When the gas-phase oxidative addition CuCp + CH4 → CuH(CH3)Cp is calculated with ωB97X-D3(BJ) (remark: a species has a lower, rearranged form; a species is a high-lying triplet, not what would really form), the Hirshfeld charge at the Cu center of the product is 0.43 e.